First-principles data

sodium oxalate in P2_1/c by r2SCAN -> mean Na Bader volume 8.4 Å3, mean C Bader volume 4.7 Å3, mean O Bader volume 16.7 Å3
Tl5Ti2Cl12 in C2 by r2SCAN+U+rVV10 -> mean Tl Bader volume 30.3 Å3, mean Ti Bader volume 9.1 Å3, mean Cl Bader volume 29.5 Å3
Sc2Ni3Si in R-3m by r2SCAN -> mean Sc Bader volume 10.5 Å3, mean Ni Bader volume 15.0 Å3, mean Si Bader volume 15.7 Å3
Ca3LaSn12 in P4/mmm by r2SCAN -> mean Ca Bader volume 14.4 Å3, mean La Bader volume 23.1 Å3, mean Sn Bader volume 30.3 Å3
ordered Mg0.5Zn0.5O in Pna2_1 by r2SCAN -> mean Mg Bader volume 5.0 Å3, mean Zn Bader volume 10.7 Å3, mean O Bader volume 15.7 Å3
La3Ag2Au9 in Immm by r2SCAN -> mean La Bader volume 21.8 Å3, mean Ag Bader volume 18.3 Å3, mean Au Bader volume 22.9 Å3
CuIrTeO6 in C2/c by r2SCAN+U -> mean Cu Bader volume 9.9 Å3, mean Ir Bader volume 12.0 Å3, mean Te Bader volume 9.1 Å3, mean O Bader volume 11.8 Å3
protactinium pentafluoride in I4/m by r2SCAN+rVV10 -> mean Pa Bader volume 15.6 Å3, mean F Bader volume 14.9 Å3
CsLiCdBr4 in P21/m by r2SCAN+rVV10 -> mean Cs Bader volume 39.2 Å3, mean Li Bader volume 3.7 Å3, mean Cd Bader volume 20.0 Å3, mean Br Bader volume 40.4 Å3
HgIr2S4 in Fd-3m by r2SCAN -> mean Hg Bader volume 25.3 Å3, mean Ir Bader volume 16.1 Å3, mean S Bader volume 19.2 Å3
Ta5Nb4Al in C2/m by r2SCAN -> mean Ta Bader volume 18.8 Å3, mean Nb Bader volume 17.2 Å3, mean Al Bader volume 14.9 Å3
defect chalcopyrite zinc thiogallate in I-4 by r2SCAN -> mean Zn Bader volume 13.2 Å3, mean Ga Bader volume 12.4 Å3, mean S Bader volume 27.1 Å3